First-principles data

Crystal; Space group; Method; Result
C8N2F4; P212121; r2SCAN+rVV10; "avg. Bader charge (C) 0.64 e; avg. Bader charge (N) -1.22 e; avg. Bader charge (F) -0.66 e"
Cs2KSn2Br7; I4/mmm, tetragonal; r2SCAN+rVV10; "avg. Bader charge (Cs) 0.87 e; avg. Bader charge (K) 0.92 e; avg. Bader charge (Sn) 1.17 e; avg. Bader charge (Br) -0.71 e"
BaAg6Sb2; P4/mmm, tetragonal; r²SCAN; "avg. Bader charge (Ba) 1.36 e; avg. Bader charge (Ag) -0.05 e; avg. Bader charge (Sb) -0.53 e"
TaNbPd4; Pmmm; r²SCAN; "avg. Bader charge (Ta) 1.32 e; avg. Bader charge (Nb) 1.24 e; avg. Bader charge (Pd) -0.64 e"
Cs3Ta(O2)4; I-42m, tetragonal; r²SCAN; "avg. Bader charge (Cs) 0.90 e; avg. Bader charge (Ta) 2.92 e; avg. Bader charge (O) -0.70 e"
Sr3Mg2Zn7; R-3m; r²SCAN; "avg. Bader charge (Sr) 1.26 e; avg. Bader charge (Mg) 1.34 e; avg. Bader charge (Zn) -0.92 e"
Cr3NbS8; R-3m, rhombohedral; r²SCAN; "avg. Bader charge (Cr) 1.39 e; avg. Bader charge (Nb) 2.04 e; avg. Bader charge (S) -0.78 e"
TlIn3S5; C2/m; r²SCAN; "avg. Bader charge (Tl) 0.67 e; avg. Bader charge (In) 1.43 e; avg. Bader charge (S) -0.99 e"
Ca2YSbO6; R3, rhombohedral; r²SCAN; "avg. Bader charge (Ca) 1.60 e; avg. Bader charge (Y) 2.23 e; avg. Bader charge (Sb) 3.05 e; avg. Bader charge (O) -1.41 e"
Pd2Au3Zn4; C2/m, monoclinic; r²SCAN; "avg. Bader charge (Pd) -0.32 e; avg. Bader charge (Au) -0.53 e; avg. Bader charge (Zn) 0.56 e"
ZrNBr; R-3m; r2SCAN+rVV10; "avg. Bader charge (Zr) 2.34 e; avg. Bader charge (N) -1.69 e; avg. Bader charge (Br) -0.65 e"
NbCr2P; Cmcm; r²SCAN; "avg. Bader charge (Nb) 0.88 e; avg. Bader charge (Cr) 0.39 e; avg. Bader charge (P) -1.66 e"
Zr6BBi2; P-62m; r²SCAN; "avg. Bader charge (Zr) 0.89 e; avg. Bader charge (B) -2.02 e; avg. Bader charge (Bi) -1.67 e"
W3NiIr4; I4/mmm, tetragonal; r²SCAN; "avg. Bader charge (W) 1.02 e; avg. Bader charge (Ni) 0.08 e; avg. Bader charge (Ir) -0.79 e"
apatite-type Sr5V3O12Br; -; r²SCAN; "avg. Bader charge (Sr) 1.66 e; avg. Bader charge (V) 2.23 e; avg. Bader charge (O) -1.18 e; avg. Bader charge (Br) -0.80 e"
Hf3NbZn4; P4/mmm, tetragonal; r²SCAN; "avg. Bader charge (Hf) 1.11 e; avg. Bader charge (Nb) 0.51 e; avg. Bader charge (Zn) -0.96 e"
TlPu3O9; P-1, triclinic; r2SCAN+U; "avg. Bader charge (Tl) 0.84 e; avg. Bader charge (Pu) 2.69 e; avg. Bader charge (O) -0.99 e"
Ba2Bi2O5; P21/c, monoclinic; r²SCAN; "avg. Bader charge (Ba) 1.58 e; avg. Bader charge (Bi) 1.70 e; avg. Bader charge (O) -1.31 e"
MnCrS4; C2/m, monoclinic; r2SCAN+rVV10; "avg. Bader charge (Mn) 1.32 e; avg. Bader charge (Cr) 1.38 e; avg. Bader charge (S) -0.67 e"
PdSnTe; Pbca, orthorhombic; r²SCAN; "avg. Bader charge (Pd) -0.49 e; avg. Bader charge (Sn) 0.69 e; avg. Bader charge (Te) -0.21 e"
Ba2Cu2ThS5; C2/m; r²SCAN; "avg. Bader charge (Ba) 1.49 e; avg. Bader charge (Cu) 0.44 e; avg. Bader charge (Th) 2.29 e; avg. Bader charge (S) -1.23 e"
Hf5B6; Cmmm, orthorhombic; r²SCAN; "avg. Bader charge (Hf) 1.41 e; avg. Bader charge (B) -1.17 e"
Fe3OF5; P1, triclinic; r2SCAN+U; "avg. Bader charge (Fe) 1.73 e; avg. Bader charge (O) -1.21 e; avg. Bader charge (F) -0.80 e"
PrTm3S6; P21/m, monoclinic; r²SCAN; "avg. Bader charge (Pr) 1.97 e; avg. Bader charge (Tm) 1.99 e; avg. Bader charge (S) -1.33 e"
Bi4TaO8Cl; P4/mmm, tetragonal; r²SCAN; "avg. Bader charge (Bi) 1.95 e; avg. Bader charge (Ta) 3.05 e; avg. Bader charge (O) -1.26 e; avg. Bader charge (Cl) -0.78 e"
Ba3PS; P21/m, monoclinic; r2SCAN+rVV10; "avg. Bader charge (Ba) 1.24 e; avg. Bader charge (P) -1.90 e; avg. Bader charge (S) -1.49 e"
SrPd2AsP; I4/mmm, tetragonal; r²SCAN; "avg. Bader charge (Sr) 1.44 e; avg. Bader charge (Pd) -0.31 e; avg. Bader charge (As) -0.49 e; avg. Bader charge (P) -0.34 e"
C14H15IO4S; P-1; r2SCAN+rVV10; "avg. Bader charge (C) 0.17 e; avg. Bader charge (H) 0.07 e; avg. Bader charge (O) -1.22 e; avg. Bader charge (S) 1.38 e; avg. Bader charge (I) 0.11 e"
Rb2BeGeSe4; Fddd; r2SCAN+rVV10; "avg. Bader charge (Rb) 0.83 e; avg. Bader charge (Be) 1.63 e; avg. Bader charge (Ge) 1.07 e; avg. Bader charge (Se) -1.09 e"
Ba2Mn2PO3F7; P21/c, monoclinic; r2SCAN+U; "avg. Bader charge (Ba) 1.74 e; avg. Bader charge (Mn) 1.62 e; avg. Bader charge (P) 3.88 e; avg. Bader charge (O) -1.57 e; avg. Bader charge (F) -0.84 e"
BaSrAs2; P-62m; r2SCAN+rVV10; "avg. Bader charge (Ba) 1.30 e; avg. Bader charge (Sr) 1.41 e; avg. Bader charge (As) -1.35 e"
tetragonal Nb4N3; -; r²SCAN; "avg. Bader charge (Nb) 1.36 e; avg. Bader charge (N) -1.81 e"